Calculated properties

Q: What does HISS give for an O vacancy close to the interface of a HfO2/SiO2 gate stack on Si0.75Ge0.25(001) biaxially strained to match Si (2.6 Å into the amorphous SiO2 from interface 1, the upper (001) face of Si0.75Ge0.25 against SiO2, total charge 0, reaction: among the atoms of Si-Si + HF, a step that breaks F-H and forms Hf-O, O-Hf, Si-H and Si-F) (remark: one path at one site in one model; the reactants have a lower arrangement; not checked against measurements)?
A: The energy of the final state relative to the initial state is -4.07 eV.

Q: What does LC-ωPBE give for a Si dangling bond (backed by three Si) near the interface of SiO2 on Si(001) (model 3) (0.8 Å into the Si from interface 2, total charge 0, reaction: Si• + H2O → Si-OH + H) (remark: one path at one site in one model; the bonds that change differ from those named; the released atom ends up bonded, not free; the reactants have a lower arrangement; the products have a lower arrangement; not checked against measurements)?
A: The energy of the final state relative to the initial state is -0.04 eV.

Task: estimate the HSE result for a dangling bond of Ge3≡Ge• type near the Ge(001)/GeO2 interface (1.5 Å into the Ge from interface 2, total charge 0, reaction: Ge-H + H′2 → Ge-H′ + HH′) (remark: one path at one site in one model; not checked against measurements).
Answer: energy of the final state relative to the initial state 0.01 eV